First-principles data

derived from HSE06, and from the Bethe-Salpeter equation (on r²SCAN's bands, from G0W0's gap), with any spin-orbit correction gives Ca3Ga2O6 (#166) (gap: G0W0) a photon energy of the first bright exciton, with its try's spin-orbit shift of 4.61 eV.

derived from HSE06, and from the Bethe-Salpeter equation (on r²SCAN's bands, from G0W0's gap), with any spin-orbit correction gives SrNdAlO4 (#107) a photon energy of the first bright exciton, with its try's spin-orbit shift of 5.48 eV.

derived from HSE06, and from the Bethe-Salpeter equation (on r²SCAN's bands, from G0W0's gap), with any spin-orbit correction predicts that Ba3Sc4O9 (R-3m) has a photon energy of the first bright exciton, with its try's spin-orbit shift of 5.29 eV.

derived from HSE06, and from the Bethe-Salpeter equation (on r²SCAN's bands, from G0W0's gap), with any spin-orbit correction gives zirconium phosphate sulfate (Zr2(PO4)2(SO4)) (#7) a photon energy of the first bright exciton, with its try's spin-orbit shift of 6.47 eV.

derived from HSE06, and from the Bethe-Salpeter equation (on r²SCAN's bands, from G0W0's gap), with any spin-orbit correction gives Na3Ti2Si2O8(PO4) (Cc) a photon energy of the first bright exciton, with its try's spin-orbit shift of 4.85 eV.

derived from HSE06, and from the Bethe-Salpeter equation (on r²SCAN's bands, from G0W0's gap), with any spin-orbit correction gives RbHoBr4 (#15) a photon energy of the first bright exciton, with its try's spin-orbit shift of 5.91 eV.

derived from HSE06, and from the Bethe-Salpeter equation (on r²SCAN's bands, from G0W0's gap), with any spin-orbit correction gives corundum-type Mg4Ta2O9 (P-3c1) a photon energy of the first bright exciton, with its try's spin-orbit shift of 5.80 eV.

derived from HSE06, and from the Bethe-Salpeter equation (on r²SCAN's bands, from G0W0's gap), with any spin-orbit correction predicts that zinc tantalate (ZnTa2O6) (#44) has a photon energy of the first bright exciton, with its try's spin-orbit shift of 4.62 eV.

derived from HSE06, and from the Bethe-Salpeter equation (on r²SCAN's bands, from G0W0's gap), with any spin-orbit correction gives NdBrF2 (R-3m) a photon energy of the first bright exciton, with its try's spin-orbit shift of 6.90 eV.

derived from HSE06, and from the Bethe-Salpeter equation (on r²SCAN's bands, from G0W0's gap), with any spin-orbit correction gives yttrium oxyorthogermanate (Y2GeO5) (#15) a photon energy of the first bright exciton, with its try's spin-orbit shift of 6.15 eV.

derived from HSE06, and from the Bethe-Salpeter equation (on r²SCAN's bands, from G0W0's gap), with any spin-orbit correction predicts that Sr3Ga4O9 (#2) has a photon energy of the first bright exciton, with its try's spin-orbit shift of 5.05 eV.

derived from the Bethe-Salpeter equation (on r²SCAN's bands, from G0W0's gap), with any spin-orbit correction predicts that cubic K2LiAlF6 has a photon energy of the first bright exciton, with its try's spin-orbit shift of 11.83 eV.

derived from HSE06, and from the Bethe-Salpeter equation (on r²SCAN's bands, from G0W0's gap), with any spin-orbit correction predicts that HgAsO3 (#162) has a photon energy of the first bright exciton, with its try's spin-orbit shift of 3.42 eV.

derived from HSE06, and from the Bethe-Salpeter equation (on r²SCAN's bands, from G0W0's gap), with any spin-orbit correction gives scheelite zirconium orthogermanate a photon energy of the first bright exciton, with its try's spin-orbit shift of 5.78 eV.

derived from HSE06, and from the Bethe-Salpeter equation (on r²SCAN's bands, from G0W0's gap), with any spin-orbit correction predicts that SrSnGeO5 (#2) (gap: G0W0) has a photon energy of the first bright exciton, with its try's spin-orbit shift of 5.20 eV.

derived from HSE06, and from the Bethe-Salpeter equation (on r²SCAN's bands, from G0W0's gap), with any spin-orbit correction gives monoclinic wolframite scandium orthoniobate a photon energy of the first bright exciton, with its try's spin-orbit shift of 4.81 eV.